Calculated properties

G0W0@ωB97X-D3(BJ)//ωB97X-D3(BJ) gives gaseous MoFCl3 (name: trichlorofluoromolybdenum) (remark: not checked against measurements) a binding energy of the occupied level numbered 13 from the HOMO, degenerate sets counted once of 25.3 eV and a binding energy of the occupied level numbered 14 from the HOMO, degenerate sets counted once of 36.4 eV.
r2SCAN gives a Zn atom (bonded to 4 O; 3.70 Å from the defect) at an O vacancy holding one H (charge +1; as H on metal; the missing O was bonded to 1 Ga and 2 Zn; nearest metals Ga at 1.8 Å, Zn at 2.1 Å, Zn at 2.8 Å, Zn at 3.2 Å and Zn at 3.3 Å) in amorphous multicomponent oxide with In, Ga and Zn cations in a mole ratio of 1:1:4 (remark: such values missed their lab check; a learned potential made the glass) a ⁶⁷Zn C_Q of -17.2 MHz and an EFG asymmetry parameter η of 0.56.
PBEsol ΔSCF on r²SCAN+rVV10 geometries gives a C atom (in a molecule with no bond to the surface; bonded to 2 C and 2 Co) of intact adsorbed dicobalt hexacarbonyl tert-butylacetylene on (101)-oriented α-cristobalite SiO2 with a single-silanol surface concentration of 4.9 × 10¹⁴ cm⁻² (surface coverage 0.61 nm⁻²) (remark: its lab check passed, but had no case like this) a binding energy Eb of the carbon 1s level with respect to the vacuum level of the surface without adsorbates (calibrated to one measured line) of 290.14 eV.
HSE06 gives interstitial Fe in alpha-Al2O3 in R-3c (net spin 2 μB at charge +4 and 1 μB at charge +3) (remark: an unsure charge correction; such values missed their lab check) an emission linewidth at 0 K for electron capture by the +4 charge state of 0.70 eV.